DFT results

Formula, System, Method, Remark, Result
"EtCOOH adsorbed on amorphous Si2N2O with 1.7 NH2, 3.4 OH and 3.4 NH per nm²", "coverage 0.85 per nm², intact", r2SCAN+rVV10, "one small patch, and a learned potential made the glass; the surface is metastable, as it has a lower form", "min. d(H···N), H-bond with the adsorbed molecule's O-H as the donor 1.69 Å; largest O-H bond length change, adsorbed minus free molecule 0.052 Å; largest C-O bond length change, adsorbed minus free molecule -0.029 Å"
"Li-Sc codoped zincblende ZnO with 25% and 25% of the cations replaced, respectively", "stress-free, one quasi-random Zn24Li12Sc12O48 cell", r2SCAN+rVV10, not checked against measurements, lattice constant a 4.570 Å
low-density a-InGaZnO4 model with ρ = 5.24 g·cm⁻³, "Zn atom (with a share of the trapped electrons; neighbours O at 2.01, 2.18 and 2.45 Å; nearest metal Ga at 2.50 Å; 1.44 Å from the defect) at an O vacancy (charge 0; the missing O was bonded to 2 Ga and 1 Zn; nearest metals Zn at 1.4 Å, Ga at 1.7 Å, Ga at 2.8 Å, Ga at 3.6 Å and In at 3.7 Å)", r2SCAN ΔSCF, not checked against measurements; a learned potential made the glass, Zn 2p core-level shift (CLS) from the mean Zn binding energy in the pristine film 0.69 eV
OH- and H-passivated Si(100)-(2×1) with one of each on every dimer and the OH groups lined up on a single side of the row, "reaction aniline → NHPh* + H* (by N-H scission, opening one of the surface's Si-Si bonds), 1.18 nm² cell, gas at 10 Pa", transition-state theory on ωB97M-V//r2SCAN+rVV10, r2SCAN+rVV10 missed its lab check on sticking probabilities; the saddle covers only part of the step, "Arrhenius activation energy of the reaction from the adsorbed state at 250 °C 1.16 eV; log10 of the rate constant from the adsorbed state in s⁻¹ at 250 °C 1.7; log10 of the backward rate constant (s⁻¹) at 250 °C -1.3; log10 of the site-normalized forward reaction rate in s⁻¹ at 250 °C, treating the reaction as irreversible -5.3"